Simulation summary

Within DFT (r2SCAN), ZrHfSi2O8 [#6] is found to have a mean bond length between the Si site and its 5 nearest neighbours of 1.732 Å.
SiWO5 [#6] was studied in DFT-PBEsol, where its mean bond length between the Si site and its 5 nearest neighbours equals 1.748 Å.
Within DFT-PBEsol, Co2SiWO7 [#8] is found to have a mean bond length between the Si site and its 5 nearest neighbours of 1.848 Å.